Simulation summary

We ran r2SCAN on SrCa3Sn4O12 [Pm] and found that its elastic constant (C11) is 265 GPa, its elastic constant (C12) is 103 GPa, its elastic constant (C13) is 119 GPa, its elastic constant (C22) is 282 GPa, its elastic constant (C23) is 102 GPa and its elastic constant (C33) is 288 GPa.